DFT results

Within r²SCAN, Al2AuCuO4 (P-6m2, #187) is found to have a maximum polar-mode LO frequency ω_LO of 851 cm^-1. K3O3N (I4cm, #108) was studied in r²SCAN, where its maximum polar-mode LO frequency ω_LO equals 1255 cm^-1. SrSiO3 (P212121) was studied in r²SCAN, where its maximum polar-mode LO frequency ω_LO equals 1100 cm^-1. Within r²SCAN, CuPrS2 (P2_1/c, #14) is found to have a maximum polar-mode LO frequency ω_LO of 316 cm^-1. Within r²SCAN and r²SCAN+rVV10, AgIn5Te8 (P-42m) is found to have a maximum polar-mode LO frequency ω_LO of 191 cm^-1. ordered ZnTe0.2Se0.8 (R3m, #160) was studied in r²SCAN, where its maximum polar-mode LO frequency ω_LO equals 243 cm^-1. Co2VScSb2 (Pmn2_1, #31) was studied in r²SCAN, where its maximum polar-mode LO frequency ω_LO equals 336 cm^-1. Within r²SCAN+U and HSE06, V3O7 (C2/c, #15) is found to have a maximum polar-mode LO frequency ω_LO of 1101 cm^-1. Within r²SCAN and r²SCAN+rVV10, PbCs2Cl6 (Fm-3m, #225) is found to have a maximum polar-mode LO frequency ω_LO of 280 cm^-1. Within r²SCAN and HSE06, CuHPO4 (R-3, #148) is found to have a maximum polar-mode LO frequency ω_LO of 3365 cm^-1. Within r²SCAN and HSE06, MnAg2GeS4 (I-4, #82) is found to have a maximum polar-mode LO frequency ω_LO of 401 cm^-1. ZnSbAsO6 (P-31c, #163) was studied in r²SCAN, where its maximum polar-mode LO frequency ω_LO equals 739 cm^-1.